Calculated properties

isolated neutral Ag–Cs atom pair, lowest electronic state found, head-on collision, vs. center-of-mass energy by scalar-relativistic CCSD(T) (remark: not checked against measurements) => distance of closest approach at 1000 eV 0.732 angstrom, distance of closest approach at 3000 eV 0.528 angstrom
amorphous mixed oxide of indium, gallium and zinc in the atomic proportions 1:4:1, Ga atom (bonded to 5 O at 1.83 to 2.18 Å), quenched, defect-free, sample ID 1 by r2SCAN with semicore states (remark: such values missed their lab check; a learned potential made the glass) => ⁷¹Ga QCC (C_Q) -26.2 MHz
c-boron arsenide, Sb-on-B substitution, q = +2 by r²SCAN => shortest Sb–As distance around Sb (×4) 2.46 angstrom, Sb–As stretching force constant for the 4 nearest As neighbors 12.5 eV/Å²
aqueous cleavage of the Sb-O bond of Sb(OH)2-OSb(OH)2 (a cluster model of the native oxide of a III-V compound of Sb) by F⁻, 3 extra explicit H2O, [etchant] = 1 M, associative pathway by r2SCAN-D4/SMD//B3LYP-D4 (remark: this method missed its lab check; the change with temperature is unreliable) => log10 of the per-bond transition state theory rate in s⁻¹ at 80 °C in 1 M etchant 4.4